[r2SCAN+SOC] ScCu2Ga3 [P6/mmm]: N(E) within ~0.2 eV of EF = 0.277 states/eV per atom
[rVV10] ZnSnO3 [C2/m]: Hill shear modulus = 35.81 GPa, Young's modulus (Voigt–Reuss–Hill average) = 89.21 GPa, ν_VRH = 0.245
[HSE06] Nb2GaSb3 [P-4m2]: V/N = 20.1 Å^3/atom
[PBEsol] Cd2Mg2HgZnS6 [Cm]: E_f = -0.85 eV/atom
[r2SCAN+SOC] TaW2VP4 [P-6m2]: E_f = -0.68 eV/atom
[OFR2] Nb4Ta3TiSi4 [C2/m] (remark: doubtful: it includes the strain energy of another functional's geometry): E_f = -0.49 eV/atom
[r2SCAN] Mg3Cu2Pb [P4/mmm]: minimum optical phonon frequency ω_min at the Γ point (imaginary modes negative) = 44.49 1/cm
[HSE06] Ruddlesden-Popper Ba2ZrO4 [I4/mmm], shear strain of +2.25% between the [110] and [001] directions (remark: doubtful: two programs disagree under PBEsol): shortest Ba–X distance (X in the first shell) = 2.623 Å
[LDA] Ca3Mg [Pm-3m]: N(E) within ~0.2 eV of EF = 1.215 states/eV per atom
[HSE06] La2TeSeH2 [P-6m2]: a-axis lattice constant = 4.149 Å, lattice parameter c = 8.533 Å, density = 6.350 g/cm3, average nearest-neighbor distance = 2.661 Å, mean separation ⟨d⟩ between hydrogen and its 3 closest neighbors = 2.396 Å
[LDA] arsenic [R-3m]: highest zone-center phonon frequency of the computed cell = 316.6 1/cm
[PBEsol] VAgAl2 [P4/mmm]: (ρλ)_ab = 15.75 10⁻¹⁶ Ω m², ρλ figure of merit for c-axis transport = 20.76 10⁻¹⁶ Ω m², ν_VRH = 0.307, vL (polycrystal) = 5.907 km/s, transverse elastic wave velocity in the polycrystal = 3.116 km/s, θD from elastic constants = 421.2 K
[HSE06] YPdHgGe2 [I-4m2]: K0 = 99 GPa
[r2SCAN+D3(BJ)-ATM] CdSnSiO5 [C2/c] (remark: doubtful): direction-averaged hole mass mh (harmonic mean) = 3.490 mₑ
[HSE06] AuSn2Sb [R-3m], +3% biaxial strain in the (0001) plane: calculated Eg = 0.00 eV
[rev-vdW-DF2] ordered LaP0.25As0.25Sb0.5 [P2/m], uniaxially strained by +1% along [001], zero transverse strain: N(E) within ~0.2 eV of EF = 0.140 states/eV per atom